Simulation summary

compound, case, theory, remark, "base-10 logarithm of the per-site net rate in s⁻¹ at 250 °C, assuming no competing reactions", "base-10 logarithm of the per-site net rate in s⁻¹ at 400 °C, assuming no competing reactions", "base-10 logarithm of the per-site net rate in s⁻¹ at 550 °C, assuming no competing reactions"
bare molybdenum(110), "reaction MoCl5 → MoCl4* + Cl* at a full inhibitor layer of trimethoxy(propyl)silane (bound by Si(nPr)(OMe)3 → SiC5H13O2* + CH2O* + ½ H2; 2.0 per nm²), less one molecule per cell,, lateral cell area 1.54 nm², under 10 Pa of gas", transition-state theory on r2SCAN+rVV10, "not checked against measurements; the product can fall back, so it assumes a further step that takes 1 s; with estimated vibrations", -0.6, -0.4, -0.4